Simulation summary

[DFT (LDA)] δ′-Ti₂N, +1.2% uniaxial strain along [001]: density of states within about 0.2 eV of the Fermi level = 0.424 states/eV per atom